compound  space group  method  mean atomic volume [Å³/atom]
magnesium telluride  P6₃mc  GGA-PBEsol  33.4